| crystal | case | theory | remark | result |
|---|---|---|---|---|
| clean Ir(111) surface | band of the rock of CH3 bonded to Si (mixed with the antisymmetric Si-C stretch of CH3 bonded to Si; the 2nd highest in wavenumber of 3 such; 2 modes per cell) at the reacting site after the step SiHMe3 → SiMe3* + H*, 1.0 nm² surface cell | r²SCAN+rVV10 | such values missed their lab check in r2SCAN+rVV10; the product may have lower forms | position of the band's lowest-lying mode in the harmonic approximation 727 cm^-1; upper end of the band's harmonic frequency range 732 cm^-1 |
| α-cristobalite SiO2(101) with 4.9 single silanols per nm² | band of the umbrella of CH3 bonded to N (6 modes per cell) at the reacting site after the step O-H* + Mo(NMe2)4 → O-Mo(NMe2)3* + HNMe2, 1.6 nm² cell | r²SCAN+rVV10 | such values missed their lab check in r2SCAN+rVV10; the product may have lower forms | position of the band's lowest-lying mode in the harmonic approximation 1405 cm^-1; upper end of the band's harmonic frequency range 1449 cm^-1 |
| clean Ru(0001) surface | band of the antisymmetric stretch of H bonded to Ru and Si (mixed with the symmetric stretch of H bonded to Ru and Si; 2 modes per cell) at the reacting site before the step SiH2Cl* → SiH2* + Cl* (earlier: SiH2Cl2 dissociates at its bond to Cl), 1.0 nm² surface cell | r²SCAN+rVV10 | such values missed their lab check in r2SCAN+rVV10; two H had left the Si atom beforehand, which the equation doesn't show | position of the band's lowest-lying mode in the harmonic approximation 513 cm^-1; upper end of the band's harmonic frequency range 533 cm^-1 |
| bare AlN(10-10) surface with no adsorbates | band of the C-H stretch of CH3 bonded to N (the 2nd highest in wavenumber of 6 such; 2 modes per cell) at the reacting site after the step Hf(NMe2)4 → Hf(NMe2)3* + NMe2*, 0.9 nm² surface cell | r²SCAN+rVV10 | the product may have lower forms | position of the band's lowest-lying mode in the harmonic approximation 3130 cm^-1; upper end of the band's harmonic frequency range 3153 cm^-1 |
| clean Rh(111) surface | band of the bend of CH bonded to two C and Rh (the 5th highest in wavenumber of 6 such; 2 modes per cell) at the reacting site before the step C5H5* + H* → CpH (earlier: CpH dissociates at a bond to H), 1.0 nm² surface cell | r²SCAN+rVV10 | such values missed their lab check in r2SCAN+rVV10 | position of the band's lowest-lying mode in the harmonic approximation 897 cm^-1; upper end of the band's harmonic frequency range 901 cm^-1 |
| (110)-oriented silicon with hydrogen surface termination outside the reaction site | band of the Si-Cl stretch of Cl bonded to Si (2 modes per cell) at the reacting site after the step SiH2Cl2(g) → SiH2Cl* + Cl* (at two bonded surface atoms (bare Si and bare Ge)), 1.3 nm² surface cell | r²SCAN+rVV10 | the product may have lower forms | position of the band's lowest-lying mode in the harmonic approximation 510 cm^-1; upper end of the band's harmonic frequency range 540 cm^-1; harmonic vibrational frequency for an electric field normal to the surface 539 cm^-1; ω_harm (E ∥ surface) 526 cm^-1 |
| Si3N4 (amorphous, surface NH2: 4.3 nm⁻², surface NH: 4.3 nm⁻²) | band of the symmetric N-H stretch of NH2 bonded to Si (2 modes per cell) at the reacting site before the step N-H* + SiMe3(NMe2) → N-SiMe3* + HNMe2, 1.2 nm² surface cell | r²SCAN+rVV10 | such values missed their lab check in r2SCAN+rVV10; one small patch, and a learned potential made the glass | position of the band's lowest-lying mode in the harmonic approximation 3476 cm^-1; upper end of the band's harmonic frequency range 3501 cm^-1 |
| amorphous HfO2 surface with 6.7 OH groups per nm² | band of the O-H stretch of weakly hydrogen-bonded OH bonded to two Hf (the higher in wavenumber of 2 such; 2 modes per cell) at the reacting site after the step O-H* + HfCl4 → O-HfCl3* + HCl, 1.2 nm² surface cell | r²SCAN+rVV10 | such values missed their lab check in r2SCAN+rVV10; one small patch, and a learned potential made the glass; the product may have lower forms | position of the band's lowest-lying mode in the harmonic approximation 3732 cm^-1; upper end of the band's harmonic frequency range 3747 cm^-1; harmonic vibrational frequency for an electric field normal to the surface 3746 cm^-1; ω_harm (E ∥ surface) 3736 cm^-1 |
| clean Ag(111) surface | band of the antisymmetric deformation of CH3 bonded to N (the higher in wavenumber of 2 such; 2 modes per cell) at the reacting site after the step SiMe3(NMe2) → SiMe3* + NMe2*, 1.2 nm² surface cell | r²SCAN+rVV10 | such values missed their lab check in r2SCAN+rVV10; the product may have lower forms | position of the band's lowest-lying mode in the harmonic approximation 1467 cm^-1; upper end of the band's harmonic frequency range 1481 cm^-1 |
| amorphous InGaZnO4 surface with 6.9 OH groups per nm² | band of the skeletal bend at Al bonded to four O (the lower in wavenumber of 2 such; 4 modes per cell) at the reacting site after the step O-AlMe(OiPr)* + H2O → O-Al(OH)(OiPr)* + CH4 (earlier: AlMe2(OiPr) monomer binds at O-H and loses Me as CH4), 1.2 nm² surface cell | r²SCAN+rVV10 | such values missed their lab check in r2SCAN+rVV10; one small patch, and a learned potential made the glass; the product may have lower forms | position of the band's lowest-lying mode in the harmonic approximation 427 cm^-1; upper end of the band's harmonic frequency range 462 cm^-1; harmonic vibrational frequency for an electric field normal to the surface 443 cm^-1; ω_harm (E ∥ surface) 448 cm^-1 |
| Ge(100)-p(2×2) (clean, buckled dimers) | band of the N-C stretch of CH3 bonded to N (mixed with the C-C stretch of CH3 bonded to C; the 3rd highest in wavenumber of 3 such; 3 modes per cell) at the reacting site after the step Hf(NEtMe)4 → Hf(NEtMe)3* + NEtMe*, 1.3 nm² surface cell | r²SCAN+rVV10 | the product may have lower forms | position of the band's lowest-lying mode in the harmonic approximation 983 cm^-1; upper end of the band's harmonic frequency range 1012 cm^-1 |
| amorphous Si2N2O with 1.7 NH2, 3.4 OH and 3.4 NH per nm² | band of the antisymmetric Si-N stretch of NH bonded to two Si (mixed with the Si-N stretch of NH2 bonded to Si; 3 modes per cell), 1.2 nm² cell | r²SCAN+rVV10 | such values missed their lab check in r2SCAN+rVV10; one small patch, and a learned potential made the glass | position of the band's lowest-lying mode in the harmonic approximation 875 cm^-1; upper end of the band's harmonic frequency range 923 cm^-1; harmonic vibrational frequency for an electric field normal to the surface 916 cm^-1; ω_harm (E ∥ surface) 898 cm^-1 |
| clean Mo(110) surface | band of the rock of CH3 bonded to C (4 modes per cell) at the reacting site after the step Ru(dmbd)(CO)3 → Ru(dmbd)(CO)2* + CO* (dmbd = 2,3-dimethylbutadiene), 1.1 nm² surface cell | r²SCAN+rVV10 | such values missed their lab check in r2SCAN+rVV10; the product may have lower forms | position of the band's lowest-lying mode in the harmonic approximation 1000 cm^-1; upper end of the band's harmonic frequency range 1044 cm^-1 |
| diamond(111), with one H on each top C atom | band of the bend of CH bonded to three C (mixed with the motion of the slab's own bonds; 8 modes per cell) at the reacting site after the step C-H* + Hf(NMe2)4 → C-Hf(NMe2)3* + HNMe2, 0.9 nm² cell | r²SCAN+rVV10 | the product may have lower forms | position of the band's lowest-lying mode in the harmonic approximation 1228 cm^-1; upper end of the band's harmonic frequency range 1277 cm^-1 |
| La2O3(0001) (hexagonal, hydroxylated, 10.0 OH/nm²) | band of the O-H stretch of weakly hydrogen-bonded OH bonded to three La (the higher in wavenumber of 2 such; 2 modes per cell) at the reacting site after the step O-H* + HfCl4 → O-HfCl3* + HCl, 1.2 nm² surface cell | r²SCAN+rVV10 | such values missed their lab check in r2SCAN+rVV10; one of several forms of this termination; the product may have lower forms | position of the band's lowest-lying mode in the harmonic approximation 3755 cm^-1; upper end of the band's harmonic frequency range 3787 cm^-1; harmonic vibrational frequency for an electric field normal to the surface 3771 cm^-1; ω_harm (E ∥ surface) 3766 cm^-1 |
| Si0.5Ge0.5(100) decorated with OH on each dimer's Si atom and H on its Ge atom, zigzag along the row | band of the O-H stretch of weakly hydrogen-bonded OH bonded to Si (2 modes per cell) at the reacting site after the step O-H* + SiMe3(NMe2) → O-SiMe3* + HNMe2, 1.2 nm² surface cell | r²SCAN+rVV10 | one random arrangement of the alloy; the product may have lower forms | position of the band's lowest-lying mode in the harmonic approximation 3753 cm^-1; upper end of the band's harmonic frequency range 3768 cm^-1 |
| hydroxylated monoclinic ZrO2(001), with 7.5 bridging OH per nm² | band of the antisymmetric C-H stretch of CH3 bonded to Si (6 modes per cell) at the reacting site after the step O-H* + SiMe3(NMe2) → O-SiMe3* + HNMe2, 1.1 nm² cell | r²SCAN+rVV10 | such values missed their lab check in r2SCAN+rVV10; the product may have lower forms | position of the band's lowest-lying mode in the harmonic approximation 3079 cm^-1; upper end of the band's harmonic frequency range 3094 cm^-1; harmonic vibrational frequency for an electric field normal to the surface 3086 cm^-1; ω_harm (E ∥ surface) 3091 cm^-1 |